{"compound": "the gas-phase dissociative ionization e⁻ + InH2(SMe) → InH2 + SMe⁺ (rearranged) + 2 e⁻", "method": "ωB97M-V//ωB97X-D3(BJ)", "remark": "not checked against measurements", "thermochemical threshold energy at 0 K [eV]": 10.96}
{"compound": "reaction Ru(C2H5)Cp(CO)2* + O* → Ru(cyclo[CCHCHCHCH])(C2H5)(CO)2* + OH* on Ru(10-15) precovered with 5.9 O per nm²", "system": "surface cell area 1.69 nm²", "method": "rev-vdW-DF2", "remark": "this method missed its lab check on clean surfaces' barriers; the layer rearranges into a higher form than its reference, and a lower one may exist; the barrier may be far too high, as the path may not begin at the reactant's lowest pose; the search may have missed a lower arrangement of the layer", "activation barrier from the separately adsorbed reactants [eV]": 2.02}
{"compound": "rutile TiO2 with 2 Sc for Ti and 1 W for Ti in 16 formula units", "system": "lowest arrangement found, stress-free, space group Cm, the ideal rutile cell's axes a ≤ b", "method": "PBEsol", "remark": "not checked against measurements; the rutile cell can't hold a distortion that may lower it; functionals disagree on how polar it is; undoped rutile TiO2 comes out much too soft; includes local shifts around the defects", "mean polar displacement of Ti along a [Å]": 0.017, "mean polar displacement of Ti along b [Å]": 0.017, "mean polar displacement of Ti along c [Å]": 0.062, "ionic polarization from formal charges [μC/cm²]": 12.0}
{"compound": "manganese at the (001) twist boundary (Σ5) of fcc iridium", "system": "substitutional solute on the Ir site, 1.35 atoms nm⁻²", "method": "r2SCAN", "shortest Mn-Ir distance [Å]": 2.76, "Bader charge of the Mn solute [e]": 1.04, "expansion normal to the boundary, relative to the clean one [Å]": 0.00, "magnetic moment of the Mn solute [μB]": 3.81}
{"compound": "Al(CH3)F* dissociation to Al(CH3)* + F* on the (110) face of Al-terminated D0₂₃ (ZrAl3-type) ZrAl3", "method": "r2SCAN+rVV10//rev-vdW-DF2", "remark": "this method puts whole depositions too far uphill", "reaction energy (each species adsorbed separately) [eV]": 0.12}
{"compound": "amorphous oxide of In and Ga in the atomic ratio 2:1", "system": "In atom (bonded to 6 O; to 5 O without the defect; 2.80 Å from the defect) at interstitial H (charge -1; as a hydroxyl; nearest metals Ga at 2.5 Å, In at 2.7 Å, In at 2.8 Å, In at 3.0 Å and In at 3.1 Å)", "method": "r2SCAN", "remark": "such values missed their lab check, which had only other elements; a learned potential made the glass; it may ionize in a larger cell; metals trap two of the electrons, and in HSE06 such forms are almost never as stable as charge +1; includes a lasting rearrangement of the glass", "quadrupole coupling C_Q of ¹¹⁵In [MHz]": -199, "field-gradient asymmetry η": 0.75}
{"compound": "AlI3 adsorbed on Al/Ni-terminated NiAl(110) precovered with 3.0 (EtCp) per nm²", "system": "1.64 nm² cell", "method": "rev-vdW-DF2", "remark": "an adsorbed state may be short-lived; it may split as it lands", "longest Al-I bond length within the adsorbate [Å]": 2.58}
{"compound": "gas-phase reaction IrClF5 + HCl → IrCl2F4 + HF", "method": "CCSD(T)//ωB97X-D3(BJ)", "remark": "the same calculation in ωB97M-V missed its lab check on transition metals' reaction enthalpies; strong spin-orbit coupling is left out", "reaction enthalpy at 298 K [kJ/mol]": -41.0}